First-principles data

bare cobalt(0001), reaction C6H9* + H2 → hexyne + H* at a full inhibitor layer of 3-hexyne (bound by hexyne → C6H9* + ½ H2; 3.4 per nm²), supercell area of 1.47 nm² | r²SCAN+rVV10 | H–C separation at the saddle point for the bond that forms: 1.62 Å | transition-state distance of the cleaved H-H bond: 2.44 Å | C-Co interatomic distance at the TS geometry (min. of 7 bonds broken in the reaction): 1.96 Å | longest of the 7 scissile C–Co bond lengths in the TS geometry: 2.18 Å | lower bound on the saddle-point imaginary frequency: 994 1/cm | zero-point energy correction to the transition-state energy relative to the separated reactants: 0.10 eV
H-covered Si0.5Ge0.5(100)-(2×1) in which both atoms of every dimer carry one H each, reaction Ge-H* + PH2(tBu) → Ge-PH2* + isobutane (PH2(tBu) = (tert-butyl)phosphine), supercell area of 1.22 nm² | r²SCAN+rVV10 (remark: a structure isn't fully relaxed; one random arrangement of the alloy) | H–C separation at the saddle point for the bond that forms: 1.64 Å | P–Ge separation at the saddle point for the bond that forms: 2.85 Å | Ge–H separation at the saddle point for the bond that breaks: 1.71 Å | P–C separation at the saddle point for the bond that breaks: 2.65 Å | lower bound on the saddle-point imaginary frequency: 946 1/cm
dried amorphous SiO2 surface exposing strained Si sites (free OH density 1.4 nm⁻²), reaction O-H* + RuCp2 → O-Ru(C5H5)* + CpH (RuCp2 = bis(cyclopentadienyl)ruthenium), supercell area of 1.45 nm² | r²SCAN+rVV10 (remark: one patch of a glass that a learned potential made; the slab has a lower form) | H–C separation at the saddle point for the bond that forms: 1.16 Å | Ru–O separation at the saddle point for the bond that forms: 2.82 Å | O–H separation at the saddle point for the bond that breaks: 1.68 Å | lower bound on the saddle-point imaginary frequency: 267 1/cm
F/NH-terminated amorphous Si3N4 (4.3 F nm⁻², 4.3 NH nm⁻²), reaction N-H* + RuCp2 → N-Ru(C5H5)* + CpH (RuCp2 = bis(cyclopentadienyl)ruthenium), supercell area of 1.16 nm² | r²SCAN+rVV10 (remark: one patch of a glass that a learned potential made; the slab has a lower form) | H–C separation at the saddle point for the bond that forms: 1.33 Å | Ru–N separation at the saddle point for the bond that forms: 2.17 Å | N–H separation at the saddle point for the bond that breaks: 1.38 Å | Ru-C interatomic distance at the TS geometry (min. of 5 bonds broken in the reaction): 2.27 Å | longest of the 5 scissile Ru–C bond lengths in the TS geometry: 3.06 Å | lower bound on the saddle-point imaginary frequency: 1165 1/cm